We ran r²SCAN on ZnMgCd6S6Se2 (Fmm2, orthorhombic) and found that its longest Zn bond length in the first coordination shell is 2.367 Å. We ran HSE12s on Al2PdRhFe2Zr2 (P-4m2, tetragonal) (lattice fixed to that of Ti2Fe2RhPdAl2) and found that its calculated E_gap is 0.0 eV. When YMgNO (Pca2_1, orthorhombic) is calculated with r²SCAN, the mean atomic volume is 13 Å³ per atom. We ran MACE-MPA-0 (machine-learned potential) on CuAg3Co3 (Cm, monoclinic) (remark: without LO-TO splitting) and found that its highest Γ-point phonon frequency is 202 cm⁻¹. We ran r2SCAN+D3(BJ) on Ga3InS4 (R3m, rhombohedral) (at a pressure of 4 GPa) and found that its change in cell volume is -8.299 %. When Pb2Se3 (R-3c, rhombohedral) ((0001) plane strained biaxially by -0.5%) is calculated with r2SCAN+rVV10, the mean atomic volume is 30 Å³ per atom. We ran PET-OMAD-S (machine-learned potential) on Al6YLu (P4/mmm, tetragonal) (remark: without LO-TO splitting) and found that its highest Γ-point phonon frequency is 287 cm⁻¹. When InSc2S (R-3m, rhombohedral) (+1.5% axial strain in the [1-100] direction) is calculated with LDA, the density of states within about 0.2 eV of the Fermi energy is 0.488 states/eV per atom, the ⟨v_F⟩ is 3.993 10⁵ m/s, the strain-induced change in total energy is 1.494 meV atom⁻¹ and the axial stress under uniaxial loading (tensile positive) is 1.547 GPa. When Al4RhNi (P3m1, trigonal) is calculated with PET-OMat-S (machine-learned potential), the minimum optical phonon frequency ω_min at the Γ point (imaginary modes negative) is 70.33 cm⁻¹. We ran PBEsol+DMFT on MoSrSe3 (Pm-3m, cubic) and found that its largest long-lived d-shell local moment in the paramagnetic state is 0.781 Bohr magnetons, its largest instantaneous d-shell magnetic moment is 1.981 Bohr magnetons and its mass enhancement factor is 1.540. When K3CsCl8F4 (I4/mmm, tetragonal) is calculated with r²SCAN, the calculated E_gap is 2.8 eV. When MnPt5 (P4/mmm, tetragonal) is calculated with LDA (VWN) (remark: not the ground state), the magnetic moment is 0.6 μ_B/atom.